Simulation summary

We ran HISS on an interstitial O2 molecule in amorphous InGaZnO4 (at a site beside a void where it rests at charge 0 as a triplet O2 molecule, with O bonded to no metal, and O bonded to no metal, Fermi level at the conduction band minimum, against O2 gas) (remark: a learned potential made the glass; not checked against measurements, and a related check on crystals missed; without dispersion; one site in one model; includes a lasting rearrangement of the glass) and found that its formation energy (charge 0) is 1.03 eV.
We ran r²SCAN+rVV10 on SiMe3Cl adsorbed on bare Ir(111) (coverage 0.98 per nm², intact) (remark: at best metastable, as a reacted form is lower in r2SCAN+rVV10) and found that its shortest bond from adsorbate Cl to surface Ir is 2.58 Å, its largest change in Si-Cl bond length on adsorption is 0.063 Å and its largest change in Si-C bond length on adsorption is -0.010 Å.
When a wurtzite Al$_{0.67}$Sc$_{0.33}$N(0001) film sandwiched between Zr-terminated ZrN(111) electrodes under short-circuit conditions (8 cation planes thick, ordered alloy with zigzag chains of the rarer cation, rock-salt ZrN strained to fit the film, abrupt single-domain model) is calculated with PBEsol with a finer k-mesh on r²SCAN+rVV10 geometries (remark: the same calculation in r2SCAN+rVV10 missed its lab check; a band edge may be pinned at the Fermi level; includes any change in the interface's bonding), the change in the electron barrier on polarization switching (pointing away from the electrode minus toward it) is 0.38 eV.
When an O atom (bonded to 1 In, 1 Ga and 2 Zn; 3.41 Å from the defect) at an O vacancy holding two H (charge +2; as one H on metal and a hydroxyl; the missing O was bonded to 1 In, 2 Ga and 1 Zn; nearest metals Zn at 1.8 Å, In at 2.0 Å, Ga at 2.4 Å, Ga at 2.8 Å and Ga at 3.2 Å) in non-crystalline In–Ga–Zn oxide with [In]:[Ga]:[Zn] = 1:2:1 is calculated with DFT (r2SCAN) (remark: such values missed their lab check; a learned potential made the glass; includes a lasting rearrangement of the glass), the quadrupole coupling C_Q of ¹⁷O is 3.38 MHz and the field-gradient asymmetry η is 0.10.
When an O atom (bonded to 4 In; 2.88 Å from the defect) at interstitial H (charge +1; as a hydroxyl; nearest metals In at 2.6 Å, In at 2.7 Å, In at 2.8 Å, Ga at 3.0 Å and In at 3.2 Å) in non-crystalline In–Ga–Zn oxide with [In]:[Ga]:[Zn] = 10:1:1 is calculated with DFT (r2SCAN) (remark: such values missed their lab check; a learned potential made the glass), the quadrupole coupling C_Q of ¹⁷O is 3.25 MHz and the field-gradient asymmetry η is 0.27.
We ran DFT (r2SCAN) on a Zn atom (bonded to 4 O; 3.54 Å from the defect) at an O vacancy holding one H (charge +1; as H on metal; the missing O was bonded to 2 In, 1 Ga and 1 Zn; nearest metals Zn at 2.0 Å, In at 2.1 Å, Ga at 2.3 Å, In at 2.5 Å and Zn at 3.2 Å) in non-crystalline In–Ga–Zn oxide with [In]:[Ga]:[Zn] = 3:1:2 (remark: such values missed their lab check; a learned potential made the glass) and found that its quadrupole coupling C_Q of ⁶⁷Zn is 24.4 MHz and its field-gradient asymmetry η is 0.86.
When zirconium on the silicon site next to arsenic on the silicon site in α-quartz silica (space group P3$_2$21) (charge +1, atom: O with 1 As at 1.66 Å and 1 Zr at 2.02 Å, 1.7 Å from the defect) is calculated with PBEsol ΔSCF on r²SCAN geometries (remark: such values missed their lab check), the core-level O 1s binding-energy shift (relative to the perfect crystal) is 1.17 eV.
When the reaction SiCl2* → SiCl* + Cl* on Si-terminated C54-TiSi2(111) precovered with 17.6 Si per nm² (1.36 nm² cell) is calculated with harmonic transition-state theory on optB88-vdW//rev-vdW-DF2 (remark: the same calculation in rev-vdW-DF2 missed its lab check on clean surfaces' barriers; the surface itself rearranges; the layer rearranges into a lower form than its reference; the layer has a lower arrangement that the search missed; the search may have missed a lower arrangement of the layer), the log10 of the forward rate constant in s⁻¹ (200 °C) is 3.3, the log10 of the forward rate constant in s⁻¹ (300 °C) is 5.0 and the log10 of the forward rate constant in s⁻¹ (400 °C) is 6.1.
We ran scalar-relativistic ωB97M-V on an isolated neutral V–As atom pair (lowest electronic state found, relative to the separate atoms) (remark: not checked against measurements) and found that its interaction energy (0.25 Å apart) is 8146.3 eV, its interaction energy (0.3 Å apart) is 5297.5 eV, its interaction energy (0.35 Å apart) is 3649.9 eV, its interaction energy (0.4 Å apart) is 2561.4 eV, its interaction energy (0.45 Å apart) is 1777.3 eV and its interaction energy (0.5 Å apart) is 1265.6 eV.
We ran HSE06 (relaxed in HSE06) on the N_O defect in a-In-Ga-Zn-O with a cation ratio of In:Ga:Zn = 2:1:3 (at an O site originally bonded to Zn at 1.94 Å, Zn at 1.97 Å, In at 2.12 Å, In at 2.27 Å) (remark: a learned potential made the glass; not checked against measurements, and a related check on crystals missed; the RPA puts such levels lower in energy; one site in one model) and found that its transition level below conduction band (+1/-1) is 0.82 eV.
We ran DFT (r2SCAN) on wurtzite AlN with Si on 12.5% of the cation sites and compensating vacancies on 4.17% of the cation sites (stress-free, one quasi-random Al40Si6N48 cell, uniform polarization reversal through the layered hexagonal structure) (remark: the same calculation in r2SCAN+rVV10 missed its lab check; real films switch at far lower fields) and found that its intrinsic coercive field from the path's steepest slope (forward) is 32.0 MV/cm and its intrinsic coercive field from the path's steepest slope (backward) is 31.0 MV/cm.
We ran ωB97M-V/SMD//B3LYP-D4 on the first intermediate in the aqueous cleavage of the In-O bond of In(OH)2(H2O)-OZn(OH)(H2O)2 (a cluster model of an oxide of In, Ga, Zn or Sn, such as IGZO or ITO) by HF with H3O⁺ (3 further explicit waters, etchant at 1 mol/L, its parts already together, a path on which the metal first binds the new group; at this point: with the bond whole and a new group other than water on the metal) and found that its In-O Wiberg bond order (bond to the leaving group) is 0.36, its intrinsic atomic orbital charge on the central In is 1.61 e, its intrinsic atomic orbital charge on the leaving O is -0.98 e and its In-F Wiberg bond order (new bond) is 0.45.
We ran ωB97M-V//ωB97X-D3(BJ) on the gas-phase dissociative electron attachment e⁻ + FeCp(NH2) → Fe(NH2) + Cp⁻ (remark: not checked against measurements; a ground state's spin is unsure) and found that its thermochemical threshold energy at 0 K is 2.05 eV.
We ran DFT (r2SCAN) on S substituting for Al at the Σ5 (310)[001] symmetric tilt grain boundary in IrAl with the CsCl structure (substituting on the most open Al site, one solute atom per 0.85 nm²) (remark: not checked against measurements) and found that its segregation energy from a substitutional site in bulk IrAl (negative if bound) is -2.19 eV.
We ran HSE06 ΔSCF on r²SCAN+rVV10 geometries on a Si atom (in Br3Si; bonded to 3 Br, and to Si of the surface) of reacted SiBr4 (split into Br3Si (on Si) and Br (on Si)) on clean Si(100)-p(2×2) with buckled dimers (coverage 0.85 per nm²) (remark: its lab check passed, but had no case like this; other products may be lower) and found that its core-level Si 2p3/2 binding energy (from the vacuum level of the adsorbate-free surface, calibrated to one measured line) is 107.19 eV and its core-level Si 2p3/2 binding-energy shift (relative to the substrate's own line) is 2.90 eV.
When wurtzite Al0.67Sc0.33N with Be on 2.08% of the cation sites and O on 2.08% of the anion sites (stress-free, one quasi-random Al31Sc16BeN47O cell) is calculated with DFT (PBEsol) (remark: not checked against measurements), the lattice constant a is 3.267 Å and the lattice constant c is 4.963 Å.
When α-PbO$_2$-like TiO$_2$ with 2 Ti → Lu and 1 O vacancy per 12-formula-unit cell (lowest arrangement found, stress-free, space group P1) is calculated with r²SCAN+rVV10 (remark: not checked against measurements; the α-PbO2-type cell is partly reconstructed; the α-PbO2-type cell's phonons weren't tested), the shortest lattice constant is 4.631 Å, the middle lattice constant is 4.999 Å, the longest lattice constant is 5.542 Å, the volume per formula unit is 32.04 Å³ and the largest displacement from an ideal site is 0.58 Å.
We ran r²SCAN+rVV10 on the band of the Mo-F stretch of F bonded to Mo and Ru (mixed with the skeletal bend at Ru bonded to F, Mo and 9 Ru; one mode per cell) at the reacting site after the step MoF6 → MoF5* + F* on bare Ru(0001) (1.0 nm² cell) (remark: the product may have lower forms) and found that its mean length of the stretching bonds is 1.981 Å, its Cartesian force constant between the bond's two atoms (along the bond) is 11.0 eV/Å² and its share of the named motion in the band is 67 %.
When SnO$_2$(110) (rutile, initially clean) following 1:2 O-to-Cl exchange of 7.0 O/nm² (1.29 nm² cell) is calculated with rev-vdW-DF2//r²SCAN+rVV10 (remark: a rebuilt layer, which a real surface needn't reach; sensitive to the slab's thickness), the shift of the vacuum level from the unmodified surface (against the potential deep in the slab) is 0.39 eV.
When the etch step (*N)Si(OH)3 + H2O(g) → *NH + Si(OH)4(g) (H2O breaking the last Si-N back bond; once the site has reacted with 2 H2O) on amorphous Si$_3$N$_4$ substrate covered with NH$_2$ at 4.3 per nm² and NH at 4.3 per nm² (at the Si that starts bonded to O at 1.62, O at 1.64, O at 1.64 and N at 1.75 Å, whose 1.75 Å bond breaks, 1.16 nm² cell) is calculated with rev-vdW-DF2//r²SCAN+rVV10 (remark: not checked against measurements; one patch of a glass that a learned potential made; one site of one small amorphous model; the surface is metastable, as it has a lower form), the adsorption energy before reaction (negative if bound) is -0.46 eV.
We ran r²SCAN+rVV10 on H2 adsorbed on a full inhibitor layer of acetylacetone (enol) (bound by Hacac + OH* → C5H7O2* + H2O; 3.0 per nm²) on hydroxylated monoclinic ZrO2(-111), with 4.5 bridging OH per nm² (1.33 nm² cell) (remark: this method missed its lab check on layers' densities and losses) and found that its molecular adsorption energy (negative if bound) is -0.07 eV.
When polar orthorhombic (Pca21) Hf0.5Zr0.5O2 with Gd on 6.25% of the cation sites, Ga on 6.25% of the cation sites and compensating vacancies on 3.12% of the O sites (stress-free, one quasi-random Hf14Zr14Gd2Ga2O62 cell, single domain, axis 1 the long one and 3 along the polarization as counted from fluorite) is calculated with DFT (PBEsol) (remark: not checked against measurements), the piezoelectric constant d33 is -3.0 pm/V, the piezoelectric constant d31 is -0.8 pm/V, the piezoelectric constant d32 is -2.1 pm/V, the piezoelectric constant d15 is -0.4 pm/V, the piezoelectric constant d24 is 9.7 pm/V and the piezoelectric constant d33,f of a clamped film (along c) is -3.90 pm/V.
When BH$_2$ on (CH$_3$)$_3$CN/Mo(110) at a precoverage of 2.9 (CH$_3$)$_3$CN/nm² (1.75 nm² cell) is calculated with optB88-vdW//rev-vdW-DF2 (remark: the same calculation in rev-vdW-DF2 missed its lab check on clean surfaces), the formation energy (against BH3(g) and H2(g)) is -2.20 eV.
We ran DD-RSH-CAM on a fluorine interstitial defect in orthorhombic tantalum(V) nitride (remark: a lower state may be missing; the guest may have taken a host atom's site; this method missed its lab check) and found that its highest stable charge is 3 e.